* CoNi3 (R-3m), +2.4% biaxial strain in the (0001) plane: EAM (force field) volume 11.5 Å^3/atom
* Br₂ClK₃ (P3̄m1): r²SCAN+D4 volume 33.9 Å^3/atom
* GeSn9 (R3m): DFT (LDA) volume 31.8 Å^3/atom
* Ga₃Ir₃LiMg₂Ni₃ (Imm2): PET-OMat-S (machine-learned potential) volume 13.4 Å^3/atom